First-principles data

* BaSnSb2S6 (C2/c): r2SCAN meta-GGA E_form -0.81 eV per atom
* lutetium magnesium iron boride (LuMgFe8B2) (P6/mmm): r2SCAN meta-GGA E_form -0.10 eV per atom
* lanthanum rhodium carbide (La8Rh13C6) (P1), treated as non-magnetic: r2SCAN meta-GGA E_form -0.43 eV per atom
* La2SiO4 (P21): r2SCAN meta-GGA E_form -3.33 eV per atom
* titanium nickel hydride (TiNiH3) (Cmcm): r2SCAN meta-GGA E_form -0.35 eV per atom
* samarium monosulphide (Fm-3m): DFT (PBEsol) E_form -2.13 eV per atom; vs experiment: formation enthalpy = -2.238 eV/atom (298 K)
* ordered FeSn0.5Ge0.5 (P-3m1): r2SCAN meta-GGA E_form 0.01 eV per atom
* SrMo2SnAs6 (P-1): r2SCAN meta-GGA E_form -0.39 eV per atom